DFT results

A surface Hf atom (bonded to 6 O, and to Cl of the adsorbate; 2.0 Å below the adsorbate-free surface's top heavy atom) beside intact adsorbed SiMe3Cl on hydroxylated monoclinic (-111) HfO2 with surface densities of 2.3 × 10¹⁴ cm⁻² terminal OH, 2.3 × 10¹⁴ cm⁻² bridging OH and 2.3 × 10¹⁴ cm⁻² H2O (coverage 0.76 per nm²) was studied in r2SCAN ΔSCF on r2SCAN+rVV10 geometries (remark: its lab check passed, but had no case like this; its calibration, in a metal, may not carry over; less sure for a transition metal in a compound), where its binding energy Eb of the hafnium 4f7/2 level with respect to the vacuum level of the surface without adsorbates (calibrated to one measured line) equals 21.17 eV.
Within HSE06 ΔSCF on r2SCAN+rVV10 geometries, a Hf atom (in C6H17HfN2O; bonded to 2 N and O, and to 3 O of the surface) of the adsorbed product of the step O-Hf(NEtMe)3* + H2O → O-Hf(NEtMe)2(OH)* + HNEtMe (earlier: Hf(NEtMe)4 binds at O-H and loses NEtMe as HNEtMe) on hydroxylated monoclinic ZrO2(001), with 7.5 bridging OH per nm² (coverage 0.93 per nm²) (remark: its lab check passed, but had no case like this; its calibration, in a metal, may not carry over; the product may have lower forms; less sure for a transition metal in a compound) is found to have a binding energy Eb of the hafnium 4f7/2 level with respect to the vacuum level of the surface without adsorbates (calibrated to one measured line) of 20.69 eV.